In the lab, Fe (Im-3m) shows a Debye temperature of 453 K (calorimetric, fitted to heat capacity curve).
Q: What does PBEsol give for ferrite (Fe)?
A: The elastic Debye temperature θ_D is 521.4 K.

Experiment gives unstrained Li3N (P6/mmm) a band gap of 2.2 eV (300 K).
Task: estimate the HSE06@PBE result for α-Li3N ((0001) in-plane biaxial strain of -1%).
Answer: calculated VBM–CBM gap 2.11 eV

Q: What does PET-MAD-S 1.6 (machine-learned potential) give for O4 Si1 Sn1 (space group Pmn21, no. 31) ((100) in-plane biaxial strain of +0.75%)?
A: The cell volume per atom is 10.0 Å³/atom.

Q: What does PBEsol give for N3 Nb1 Ti2 (space group Pmmn, no. 59)?
A: The heat of formation is -1.71 eV/atom.